Simulation summary

compound  system  functional  conduction band minimum below the vacuum level [eV]  experiment
KO4Cl  slab cut parallel to the (001) plane, ca. 7 Å thick, outermost oxygen exchanged for sulfur  PBE  3.88  -
zinc-blende InP(110) surface  slab thickness = 16.7 Å  PBEsol  4.21  electron affinity 4.38 eV (single crystal, (110) face, photoelectric threshold minus gap)